Al1 Ir1 (space group Pm-3m) / r²SCAN / compression modulus 250 GPa
HiPr-amd adsorbed on Al/Cu-terminated θ-CuAl2(101), HiPr-amd: N,N'-diisopropylacetamidine / rev-vdW-DF2 / d(N_ads–Al_surf), shortest 1.98 angstrom / maximum C-C bond length within the adsorbate 1.54 angstrom / longest intra-adsorbate C-N bond length 1.49 angstrom
gaseous RhCl4F2 / ωB97M-V//ωB97X-D3(BJ) (remark: a species has a lower, rearranged form) / 2S+1 (ground state) 4
amorphous In-Zn-O with In:Zn = 1:1, Zn atom (bonded to 4 O; 2.84 Å from the defect) at an O vacancy holding one H (charge -1; as H on metal; the missing O was bonded to 1 In and 2 Zn; nearest metals Zn at 1.7 Å, Zn at 1.9 Å, In at 2.1 Å, Zn at 3.3 Å and Zn at 3.5 Å) / HSE06 on r2SCAN geometries (remark: such values missed their lab check; a learned potential made the glass; it may ionize in a larger cell; metals trap two of the electrons, and in HSE06 such forms are almost never as stable as charge +1) / ⁶⁷Zn NQCC (C_Q) 17.0 MHz
GaN (P63mc) with Sc on 2.78% of the Ga sites (1.2×10²¹ cm⁻³), periodic array of neutral dopants, at the undoped r2SCAN lattice, no spin-orbit coupling / TASK on r2SCAN geometries (remark: not checked against measurements) / rms electron–defect scattering matrix element of the dopant multiplied by supercell volume Ω, for q = 0.61 Å⁻¹ at 1.21 eV from the conduction band edge 25 eV Å³
HfO2 (space group Pca21), N on O's site next to N on O's site, charge -1, spin 1/2, on the O site with 3 Hf at a mean 2.10 Å and the O site with 4 Hf at a mean 2.18 Å, about C1 symmetry, nucleus: Hf with 6 O at 2.02 to 2.24 Å and 1 N at 2.17 Å, 2.17 Å from the atom with the most spin / r2SCAN on HSE06 geometries (remark: this charge is never the stable one; the electron may be partly the host's own; the isotropic part lacks core polarization) / isotropic component of the ¹⁷⁷Hf hyperfine tensor -21.2 MHz / ¹⁷⁷Hf dipolar HFC A_dip (A∥ = A_iso + 2A_dip) -0.73 MHz
GaN, layered hexagonal, buckling suppressed by constraint, cation-site dopants Ca (8.33%) and Si (8.33%), film constrained in plane to the (0001) net of the wurtzite phase, equibiaxial strain 0%, alloy modeled by one Ga40Ca4Si4N48 SQS / LDA (remark: not checked against measurements) / lattice parameter a 3.176 angstrom / unit-cell dimension along the c axis 4.978 angstrom
polar orthorhombic (Pca21) Hf0.5Zr0.5O2 with Eu on 6.25% of the cation sites and compensating vacancies on 1.56% of the O sites, stress-free, one quasi-random Hf15Zr15Eu2O63 cell, uniform polarization reversal with the polar and spacer layers swapping roles / r²SCAN (remark: not checked against measurements) / barrier height for polarization switching 48.2 meV per formula unit / energy of the switched state relative to the initial state, with the dopant sites unchanged 18.5 meV per formula unit / ferroelectric polarization Ps along c, half of the total reversal 2P_s 46.0 μC cm⁻²
polar o-HfO2 with 6.25% of the cations replaced by Gd and 1.56% of the O sites left vacant as compensation, (111) film with εxx = εyy = +2% in the film plane, one Hf30Gd2O63 SQS supercell, homogeneous reversal, former spacer layers carrying the polarization afterwards and former polar layers acting as spacers / GGA-PBEsol (remark: not checked against measurements) / energy of the switched state relative to the initial state, with the dopant sites unchanged 10.9 meV per formula unit / ferroelectric polarization Ps along c, half of the total reversal 2P_s 42.4 μC cm⁻²
amorphous In-Zn oxide (In:Zn = 1:2), O atom (bonded to 2 In and 2 Zn; 3.95 Å from the defect) at an O vacancy (charge +2; the missing O was bonded to 1 In and 3 Zn; nearest metals Zn at 1.6 Å, Zn at 2.2 Å, Zn at 2.2 Å, In at 3.2 Å and In at 3.3 Å) / r²SCAN (remark: not checked against measurements; a learned potential made the glass; includes a lasting rearrangement of the glass; without the cell's charged background, about 0.2 eV higher per unit of positive charge; with the core hole its sign may differ) / O 1s XPS binding energy shift (initial-state approximation) referenced to the mean of all O sites in the defect-free film 0.10 eV / defect-induced initial-state shift in the O 1s binding energy of the same atom -0.28 eV
the reaction Rh(EtCp)(cod)* + O* → Rh(cyclo[CH2CH2CHCHCH2CHCHCH])(EtCp)* + OH* on Rh(100), cod: 1,5-cyclooctadiene / rev-vdW-DF2 (remark: a lower path, on which other bonds change too, may exist) / TS C···H distance (bond cleavage) 1.53 angstrom / H–O distance in the transition state, forming bond 1.13 angstrom / rigid-slab imaginary frequency at the first-order saddle point, given as a positive number 983 cm^-1 / q_ads(TS), net Bader charge -0.57 e / ZPE difference between transition state and initial state -0.17 eV
zirconium(III) nitride (space group Fm-3m), Re(i) diffusion / optB86b-vdW on r2SCAN geometries (remark: not checked against measurements) / 3D migration barrier 1.23 eV / dissolution energy of Re at the rate-limiting saddle point (reference: bulk rhenium) 11.29 eV
the reaction CH3* → CH2* + H* on Si-terminated CoSi2(111) precovered with 5.4 CH3 per nm², 1.12 nm² cell / harmonic transition-state theory on rev-vdW-DF2 (remark: this method missed its lab check on clean surfaces' barriers; the surface itself rearranges; the layer rearranges into a lower form than its reference; counts from the reactant's rearranged layer) / log10 of the rate constant of the forward reaction in s⁻¹ at 200 °C 2.7 / log10 of the rate constant of the forward reaction in s⁻¹ at 300 °C 4.5 / log10 of the rate constant of the forward reaction in s⁻¹ at 400 °C 5.7
Si(110), with one H on each top Si atom, etch step (*Si)(*SiH)2Si• + CF4(g) → (*Si)(*SiH)2SiF + CF3(g) (the dangling bond taking F from CF4), 1.25 nm² cell / HSE06-D3(BJ)//r2SCAN+rVV10 with a ωB97M-V cluster correction (remark: not checked against measurements) / adsorption energy of the pre-reaction complex (negative if exothermic) -0.11 eV / ΔE (separated reactants → separated products) -0.20 eV / ΔE_rxn from isolated reactants to adsorbed products (before desorption) -0.33 eV / desorption energy E_des of the volatile product 0.14 eV
a 6-layer stack of WSe2 in AbA BcB CaC AbA BcB CaC stacking, sites lettered from the bottom, anions in capitals / rev-vdW-DF2 (remark: not checked against measurements; sensitive to the choice of valence shells) / interlayer binding energy per interface 22.50 meV/Å²
dipalladium silicide (space group P-62m), Na at the Si position (Na(Si)), most favorable crystallographically distinct site / r²SCAN (remark: not checked against measurements) / solution energy of Na relative to bulk Na and bulk Si 1.73 eV
Ag_Mo in MoSi2(10-11) (hexagonal, Si termination, site depth 2.4 Å) / rev-vdW-DF2 (remark: metastable, as a structure with a displaced host atom lies lower) / perpendicular height of silver measured from the outermost atoms of the clean surface -2.38 angstrom / off-site displacement of Ag 0.13 angstrom / nearest Ag–Si separation 2.60 angstrom / nearest Ag–Mo separation 3.05 angstrom / Bader charge on Ag -0.30 e / maximum atomic displacement d_max in the host 0.42 angstrom
CHC on δ-Ni2Si(100) in the b < a < c setting, Ni-terminated, precovered with Si (19.1 nm⁻²), slab cell with a surface area of 1.05 nm² / rev-vdW-DF2 (remark: the surface itself rearranges; the layer rearranges into a lower form than its reference; an adsorbed state may be short-lived) / adsorbate net charge from Bader charge analysis -2.90 e / work function change upon adsorption, ΔΦ -0.09 eV / highest unscaled harmonic adsorbate frequency ω_max 2935 cm^-1
amorphous In-Ga-Zn-O (In:Ga:Zn = 2:3:1), Zn atom (bonded to 4 O; to 5 O without the defect; 2.34 Å from the defect) at an O vacancy holding one H (charge +1; as H on metal; the missing O was bonded to 2 In, 1 Ga and 1 Zn; nearest metals Ga at 2.1 Å, In at 2.2 Å, Zn at 2.3 Å, In at 2.9 Å and Ga at 3.5 Å) / LAK on r2SCAN geometries (remark: such values missed their lab check; a learned potential made the glass) / ⁶⁷Zn NQCC (C_Q) 26.6 MHz
reaction N2* → 2 N* on Si-terminated NbSi2(10-12) precovered with 5.9 N per nm², slab cell with a surface area of 1.53 nm² / optB88-vdW//rev-vdW-DF2 (remark: the same calculation in rev-vdW-DF2 missed its lab check on clean surfaces' barriers; the surface itself rearranges; the layer rearranges into a lower form than its reference; counts from the reactant's rearranged layer) / Ea from the adsorbed reactant 0.71 eV / Ea of the reverse step, with the products adsorbed apart as the reference 2.03 eV
bare Ir(111), Co atom (bonded to N and 3 C) of intact adsorbed Co(CO)3(NO), coverage 0.98 per nm² / PBEsol ΔSCF on r2SCAN+rVV10 geometries (remark: its lab check passed, but had no case like this; its calibration, in a metal, may not carry over; at best metastable, as a reacted form is lower; less sure for a transition metal in a compound) / BE(Co 2p3/2) relative to the Fermi edge with single-line experimental calibration 779.13 eV
reaction Zr(CH3C(CH2)CH3)Cp2Cl* → ZrCp2Cl* + CH3C(CH2)CH3* on Al-terminated D023-ZrAl3(110) / r2SCAN+rVV10//rev-vdW-DF2 (remark: this method puts whole depositions too far uphill) / reaction energy with each species adsorbed separately -0.53 eV
diamond-cubic Ge (space group Fd-3m), C on Ge's site next to N on Ge's site, at the measured lattice, charge 0, spin 1/2, about C3v symmetry, nucleus: Ge with 4 Ge at 2.45 Å, 7.51 Å from the atom with the most spin, mean of 3 alike / DD-PBE0 on HSE06 geometries (remark: the isotropic part lacks core polarization) / ⁷³Ge Fermi contact hyperfine interaction -1.09 MHz / b(⁷³Ge) (hyperfine tensor with A∥ = a + 2b) -0.48 MHz
shorted capacitor of polar (Pca21) Hf0.5Zr0.5O2 (001) on Ti-ended TiN(111) and under Au(111), 8 cation planes thick, ordered alloy, rock-salt TiN and fcc Au strained to fit the film, abrupt single-domain model, polarization counted from cubic fluorite, polarized away from the top interface / RPBE on r2SCAN+rVV10 geometries (remark: not checked against measurements; the film became distorted at an interface) / out-of-plane internal field E_int in the film (positive if parallel to the polarization) -10.5 MV/cm